Simulation summary

Zn3Se2Te (C222, #21), In replacing Zn (next to 3 Se and 1 Te), 1 in 12 | r2SCAN | a 5.884 angstrom | length of lattice vector b 17.63 angstrom | cell length c 5.875 angstrom | average distance from the dopant site to its 4 nearest neighbors 2.755 angstrom | change in average atomic volume 3.195 %
CaCu2In (Pmma) | r2SCAN | a 5.151 angstrom | length of lattice vector b 4.102 angstrom | cell length c 7.226 angstrom | theoretical density 6.135 g cm⁻³ | avg. NN distance rNN 2.657 angstrom | min. internuclear distance 2.522 angstrom
ordered In0.25Ga0.75Te0.75S0.25 (Cm, #8) | r²SCAN+D3(BJ) | a 6.965 angstrom | length of lattice vector b 4.027 angstrom | cell length c 16.78 angstrom | theoretical density 5.214 g cm⁻³ | avg. NN distance rNN 2.566 angstrom | average distance from In to its 4 nearest neighbors 2.574 angstrom
magnesium metavanadate (MgV2O6) (C2/m, #12), Br replacing O (2-fold site), 1 in 36 | PBEsol (remark: doubtful: this method may have relaxed the cell to another structure than the given one) | a 10.02 angstrom | cell length c 6.966 angstrom | d_avg (doped site to nearest atom) 2.338 angstrom | change in average atomic volume 1.227 %
Cu5V (P2/m, #10) | r2SCAN | a 3.730 angstrom | length of lattice vector b 3.645 angstrom | cell length c 5.686 angstrom | theoretical density 8.382 g cm⁻³ | avg. NN distance rNN 2.534 angstrom | average distance from V to its 12 nearest neighbors 2.597 angstrom